Calculated properties

ScRu [Imma] by DFT-r2SCAN => calculated band gap 0.0 eV
Ag6MnSe4 [I-42m] by DFT-r2SCAN => electrons per atom (filled shells, Ag 4d) 9.9, band centre from the Fermi level (filled shells, Ag 4d) -3.84 eV, electrons per atom (filled shells, Mn 3d) 5.4, band centre from the Fermi level (filled shells, Mn 3d) -2.90 eV, electrons per atom (filled shells, Se 4p) 4.9, band centre from the Fermi level (filled shells, Se 4p) -2.93 eV
YNp5P6 [C2/m] by DFT-r2SCAN => electrons per atom (filled shells, Y 4d) 1.9, electrons per atom (filled shells, Np 6d) 2.3, electrons per atom (filled shells, Np 5f) 4.1, band centre from the Fermi level (filled shells, Np 5f) -0.79 eV, electrons per atom (filled shells, P 3p) 3.7, band centre from the Fermi level (filled shells, P 3p) -2.54 eV
BaMg2As2 [Fddd] by DFT-HSE06 => calculated least direct gap 1.44 eV, calculated band gap with spin-orbit coupling 1.39 eV